DFT results

When gaseous PtHMe(cod) (name: (1,5-cyclooctadiene)hydrido(methyl)platinum) is calculated with ωB97M-V//ωB97X-D3(BJ), the Pt 5d character of the orbital vacated on vertical ionization is 45 %, the C 2p character of the orbital vacated on vertical ionization is 27 %, the Pt 6s character of the orbital vacated on vertical ionization is 14 %, the H 1s character of the orbital vacated on vertical ionization is 11 % and the √⟨r²⟩ of the orbital emptied upon vertical ionization is 1.6 Å.